SCAN gives As substituting for S in Ga2SeS (P63mc) (-1.5% biaxial strain in the (0001) plane, 1/8 doping) (remark: doubtful: it includes the strain energy of another functional's geometry) a substitutional energy of 2.12 eV.

RPBE+D3 gives Ge substituting for B (next to 6 B) in icosahedral boron arsenide (B6As) (1/24 substitution) (remark: doubtful: it includes the strain energy of another functional's geometry) a substitutional energy of 3.01 eV.

DFT-PBE gives Pb substituting for Sb in BiSbSeTe2 (R3m) (1/7 substitution) (remark: doubtful: it includes the strain energy of another functional's geometry) a substitutional energy of -0.08 eV.

MACE-MPA-0 (machine-learned potential) gives In substituting for Sn in ZnSnO3 (C2/m) (1 in 6) a substitutional energy of 1.13 eV.

DFT (r2SCAN) predicts that Sr on a lattice site in Rb (rubidium) (Im-3m) (1/32 substitution) has a substitutional energy of 0.51 eV.

DFT (r2SCAN) predicts that O substituting for N in HfNb3C2N2 (P-6m2) (1/8 substitution) has a substitutional energy of -1.63 eV.

DFT (r2SCAN) predicts that Ti substituting for Hf in HfMoCN (P3m1) (1/9 substitution) has a substitutional energy of -0.26 eV.

SevenNet-l3i5 (machine-learned potential) gives Sb substituting for Te in a sheet of MoSTe (1/12 substitution) a substitutional energy of 0.25 eV.